First-principles data

r2SCAN with HSE06 band edges gives Cr incorporated on the Sn sublattice in chalcopyrite SnBeAs2 a number of unpaired electrons in the 0 charge state of 2, a number of unpaired electrons in the -1 charge state of 3 and a number of unpaired electrons in the -2 charge state of 4.
DFT (r2SCAN) gives a neutral Bi vacancy in bismuth ruthenium oxide (Bi5Ru2O12) (space group C2/m, no. 12) (Wyckoff position 4i (0.31, 0, 0.15), Bi-rich limit) a ΔEf of 3.9 eV.
r2SCAN+U+rVV10 predicts that a (110) slab of rubidium tetrachloromanganate(II) (space group I4/mmm, no. 139) (a half-occupied layer of Cl termination above Rb2MnCl2) has an offset of occupied surface levels above the VB edge of 0.27 eV and a mean in-plane tensile surface stress of 0.2 N/m.
r2SCAN+rVV10 with HSE06 band edges gives β-zirconium nitride bromide a p-type pinning level above the valence band edge of 0.32 eV and an n-type pinning energy below the conduction band minimum of -1.30 eV.
hybrid DFT (HSE06) gives Fe migration by the interstitial mechanism in Si2N2O (orthorhombic, charge 0, unpaired electrons: 2) (remark: this method missed its lab check) a ΔEm ([0 0 1] direction) of 0.54 eV.
hybrid DFT (HSE06) gives a native Sb interstitial in barium antimonate (space group P-31m, no. 162) (remark: further charges may be stable) a transition level ε(3+/5+) measured from the VBM of 1.86 eV, a transition level ε(3+/5+) measured down from the CBM of 2.97 eV, a transition level ε(2+/3+) measured from the VBM of 2.97 eV, a transition level ε(2+/3+) measured down from the CBM of 1.86 eV, a transition level ε(+/2+) measured from the VBM of 3.14 eV and a transition level ε(+/2+) measured down from the CBM of 1.69 eV.
DFT (r2SCAN) gives the intermetallic Cr3Rh (111) surface (space group Pm-3n, no. 223) (a half-occupied layer of Cr termination above Rh) an E_vac − EF of 4.1 eV.
r2SCAN with HSE06 band edges predicts that a native Al interstitial in aluminum fluoride (space group Cmcm, no. 63) has a number of unpaired electrons in the +3 charge state of 0.00, a number of unpaired electrons in the +1 charge state of 0.00 and a number of unpaired electrons in the 0 charge state of 1.